DFT results

| Crystal | Symmetry | Case | Functional | Result | expt. |
|---|---|---|---|---|---|
| Ag2ClBr | R-3m | - | HSE06@PBE | calculated minimum vertical band gap 2.080 eV | - |
| Ta2HfC3 | #164 | - | r2SCAN | density of electronic states g(E) within roughly 0.2 eV on either side of the Fermi level 0.252 states/eV per atom | - |
| Ti8N5 | #115 | C_N (site 2 of 4), site fraction 1/10 | r2SCAN | cell length a 4.195 Å; c-axis length 8.630 Å; average distance from the dopant site to its 6 nearest neighbors 2.112 Å; per-atom volume change ΔV/V0 0.762 % | - |
| tantalum(V) oxide | #65 | (010) facet, 13.0-Å-thick slab | PBEsol | E_vac − E_VBM 5.64 eV | - |
| zinc-blende tin monocarbide | - | (110) facet, slab thickness 5.3 Å, H-passivated | MACE-MPA-0 (machine-learned potential) | E_surf with the bulk solid and H2 molecules as reference states -0.578 J m⁻² | - |
| η-MgZn2 | P63/mmc | Pb substituting for Mg, 1 in 12 | PBEsol | ΔE_sub 1.08 eV | - |
| HfAl | P-6m2 | - | PBEsol | cell length a 3.016 Å; c-axis length 4.832 Å; ρ_calc 8.965 g/cm^3; avg. NN distance rNN 2.978 Å; average distance from Al to its 12 nearest neighbors 2.997 Å | HfAl (Bf type, Cmcm): density 8.97 g/cm³ (powder, directly measured density) |
| ScZnAlO4 | R3m | (11-20) surface, 6.4 Å film | PBE | E_vac − E_VBM 5.90 eV | - |